Computed values

- (11-20) ScAgTe<sub>2</sub> surface (R3m), 4.2 Å thick film: DFT-r2SCAN ionization potential 5.71 eV
- SrZn<sub>2</sub>As<sub>2</sub>, (100) slab, thickness ≈ 8 Å, indices referred to the ordered cell, P substituted for the outermost As: DFT-HSE06 ionization potential 3.79 eV
- (100) BaO<sub>4</sub> surface (C2/c), 4.9 Å thick film: r²SCAN+rVV10 ionization potential 4.51 eV
- BaHOBr (Pnma), (010) surface, 10.8 Å film: DFT-PBEsol ionization potential 5.77 eV
- Cs2KCrBr6 (Fm-3m), (110) surface, 7.9 Å film: DFT-PBEsol ionization potential 5.22 eV
- TlHgCl3 (Pnma), (010) surface, 8.6 Å film: HISS ionization potential 7.61 eV
- SrMgZn2F8 (Cmmm), (100) surface, 10.1 Å film: HLE17 ionization potential 10.32 eV
- (10-11) tungsten dinitride surface (P6<sub>4</sub>22), 15.8 Å thick film: r²SCAN+D3(BJ) ionization potential 5.46 eV